Simulation summary

* iron palladium(112̄0) surface [R3̄m], 5.4 Å slab: MACE-MPA-0 (machine-learned potential) γ_surf 1.65 J/m^2
* Mg₅S₃Te₂(1 0 0) surface [I4̄m2], 8.6 Å slab: DFT (PBE) γ_surf 0.40 J/m^2